First-principles data

Task: estimate the DD-r2SCANH with spin-orbit coupling result for Na3Bi2O2F5 [I4/mmm].
Answer: calculated band gap 6.5 eV

Task: estimate the r2SCAN+rVV10 result for orthorhombic Ba₂RaCl₆ [Immm, #71].
Answer: calculated band gap 5.9 eV